Calculated properties

TiZn2Ge (P4/mmm), on the lattice of HfZn2Ge | PBEsol | ρλ figure of merit for basal-plane transport 13.14 10⁻¹⁶ Ω m² | ρλ figure of merit for c-axis transport 15.07 10⁻¹⁶ Ω m²
ZrHf2N2 (R3m) | PBEsol | ρλ figure of merit for basal-plane transport 18.67 10⁻¹⁶ Ω m² | ρλ figure of merit for c-axis transport 11.68 10⁻¹⁶ Ω m² | ν (Hill average) 0.400 | longitudinal sound speed in the polycrystalline material 4.760 km/s | transverse wave speed cT in a polycrystalline solid 1.943 km/s | elastic Debye temperature θD 272.7 K